Compound  Symmetry  System  Method  Remark  Magnetization M [Bohr magnetons per atom]  experiment
AlBi₂FeO₆  Amm2  -  DFT-PBEsol  not the ground state  0.36  -
MgCuO2  Pmn21  -  DFT-PBE  -  0.22  -
CeGa₂Ir₂  I4/mmm  -  DFT-PBEsol  -  0.12  -
Pb2ZrRuO6  Fm-3m  -  SCAN  -  0.00  -
CsCl-type CoFe  -  -  RPBE  -  2.32  saturation moment per atom 2.35 μB (CuZn type, 0 K, ordered state)
MnFeGe2  P6/mmm  +1% biaxial strain in the (0001) plane  DFT (LDA)  -  0.67  -
NaS₂Sm  R-3m  -  DFT (LDA)  -  1.25  -
CoFe₂Pd  P4/mmm  -  DFT-r2SCAN  doubtful: it relaxed to a cell whose proportions differ from the given one's by over 8%  2.08  -